First-principles data

1. amorphous SiO2 structure of typical density obtained via bond-switching moves, one CO molecule, passing through a ring of 7 Si and 7 O at one periodic cell's bottleneck, centred 2.18 Å from the nearest atom of the undisturbed structure, closest contact 2.46 Å between C of the gas and O of the glass: PBE0-D3(BJ) on r2SCAN+rVV10 geometries (remark: not checked against measurements; the glass is a bond-switching model) barrier to permeation (highest point of the easiest path through the glass, relative to the free gas) 1.02 eV, barrier to diffusion (highest point of the easiest path through the glass, relative to the lowest site) 1.36 eV
2. amorphous porous organosilicate (SiCOH) with a 2:3 molar ratio of methyl groups to silicon (Si27C18O45H54 structural model), one H2O molecule: rev-vdW-DF2 on r2SCAN+rVV10 geometries (remark: the same calculation in r2SCAN+rVV10 missed its lab check on average over such films; the glass is a bond-switching model; in some cells one of the path's saddles is unconfirmed, so the barrier may be too low, or a lower path may be missing) barrier to permeation (highest point of the easiest path through the glass, relative to the free gas, median over 5 cells) -0.23 eV, barrier to diffusion (highest point of the easiest path through the glass, relative to the lowest site, median over 5 cells) 0.22 eV
3. a-SiO2 (1 OH per 6 Si, Si36O75H6 supercell), one Kr atom, passing through a ring of 9 Si and 9 O at one periodic cell's bottleneck, centred 2.09 Å from the nearest atom of the undisturbed structure, closest contact 2.74 Å between Kr of the gas and O of the glass: r2SCAN+rVV10 (remark: not checked against measurements; the glass is a bond-switching model) barrier to permeation (highest point of the easiest path through the glass, relative to the free gas) 1.81 eV, barrier to diffusion (highest point of the easiest path through the glass, relative to the lowest site) 2.05 eV, zero-point correction to the barrier to permeation 0.02 eV
4. organosilicate glass (SiCOH) with 25% of its bridges as Si-CH2-Si (Si32C16O48H32 model), one CO molecule: r2SCAN on r2SCAN+rVV10 geometries (remark: not checked against measurements; the glass is a bond-switching model; in some cells the top is approximate, as no saddle converged) barrier to permeation (highest point of the easiest path through the glass, relative to the free gas, median over 5 cells) 0.73 eV, barrier to diffusion (highest point of the easiest path through the glass, relative to the lowest site, median over 5 cells) 0.81 eV